First-principles data

crystal; space group; functional; remark; ΔH_f [eV per atom]; measured
AgTl4AlSe8; P-42m; optB86b-vdW; -; -0.24; -
Tl2LiYI6; Fm-3m; N12; -; -0.94; -
BaTiN2; P4/nmm; SevenNet-0 (machine-learned potential); -; -1.37; -
ZrCo2P2; P-3m1; DFT (PBEsol); -; -1.04; -
Ba2Sb2O5; P2_1/c; MACE-MPA-0+D3(BJ) (machine-learned potential); -; -2.26; -
K2PI5; I4mm; r²SCAN+D3(BJ); -; -1.06; -
SnPbMg2SeTe3; Pm; DFT (PBEsol); -; -0.57; -
CaOF; C2/m; DFT (r2SCAN); -; -3.23; -
stannite-type CZGS; -; DFT (PBEsol); -; -0.49; -
YSc2InN4; P4/mmm; SOGGA; -; -1.37; -
Be2Cd2STe3; P-4m2; PBEsol+D3; -; -0.38; -
BaZnAlSi2; I-4m2; rev-vdW-DF2; -; -0.28; -
In4NSb2As; Cm; optB88-vdW; doubtful: it includes the strain energy of another functional's geometry; 0.04; -
NaSr2AcTe3Se; Pm; DFT (LDA); -; -1.63; -
CaInBr3; Cmcm; DFT (PBEsol); -; -1.61; -
BaAu2SiSe2Te2; C2; DFT (r2SCAN); -; -0.73; -
RhNi3; I4/mmm; hybrid DFT (HSE06); doubtful: the cell isn't fully relaxed; -0.03; -
LiZrRuSb; F-43m; PET-OMAD-S (machine-learned potential); -; -0.61; -
Na2SnSTe2; P3m1; PET-OMAD-S (machine-learned potential); -; -0.55; -
RbTlO2; R3m; r²SCAN+rVV10; doubtful: it includes the strain energy of another functional's geometry; -1.20; -
WSe2; P63mc; HSE06+D3(BJ); doubtful: it includes the strain energy of another functional's geometry; -0.61; WSe2 (P63/mmc): formation enthalpy = -0.6402 eV/atom (298 K)
In3AlAs2Sb2; Cmm2; BEEF-vdW; -; -0.17; -
ScGeSbSe4; R3m; rVV10; -; -0.75; -
CdZn7S6Se2; P3m1; DFT (LDA); doubtful: it includes the strain energy of another functional's geometry; -0.79; -